DFT results

Crystal & Space group & Functional & Result \\
\hline
InPb2CsBr8 & P-1, No. 2 & r²SCAN+rVV10 & field gradient Vzz (Cs) -3.68 ×10²¹ V/m²; field gradient's asymmetry (Cs) 0.77; quadrupole coupling size (Cs) 0.305 MHz; highest NQR line (Cs) 0.061 MHz; field gradient Vzz (Pb) -10.3 ×10²¹ V/m²; field gradient's asymmetry (Pb) 0.62 \\
gamma''-Ni3Nb & - & DFT (r2SCAN) & mean Bader charge (Nb) 1.25 e; mean Bader charge (Ni) -0.42 e \\
BiPbLiCl6 & P-31c, No. 163 & r²SCAN+rVV10 & electron density of states mass 2.2 m_e; effective density of conduction states at 300 K 8.3e+19 per cm³; distance to the next conduction band 0.00 eV; hole mass 0.85 m_e; hole density of states mass 0.81 m_e; effective density of valence states at 300 K 1.8e+19 per cm³ \\
CoFe3 & Immm, No. 71 & DFT (r2SCAN) & nearest neighbours (Fe–Co) 2.44 Å \\